compound  symmetry  functional  largest thickness-shear coupling k² [%]  thin-film piezo coefficient e31f (max.) [C/m²]  maximum energy harvesting figure of merit [GPa]
La2WO6  P212121  r2SCAN  1.3  0.66  2.2
In7Te10  R32  r2SCAN+rVV10 and r2SCAN  0.5  0.11  0.1
Li2MnSnS4  Pc  r2SCAN and HSE06  3.6  0.29  1.3
CoAlCr4S8  F-43m  r2SCAN and HSE06  0.6  0.18  0.32
MgP2  Pna21  r2SCAN  0.7  0.11  0.16
Sr3O2(AsO4)  Cmc21  r2SCAN and HSE06  0.5  0.23  0.58
Be2Sn2AsP3  C2  r2SCAN  0.1  0.08  0.1
ThNiSn  F-43m  r2SCAN  4.2  0.97  3.4
SnVO4  I41md  r2SCAN+U and HSE06  2.6  3.01  7.4
CaMn(SeO4)2  I-4m2  r2SCAN+U and HSE06  4.7  0.53  3.1
SrCaZnP2  Cmc21  r2SCAN  17.8  1.38  11.6
LaHfSbO6  P312  r2SCAN  0.3  0.28  0.51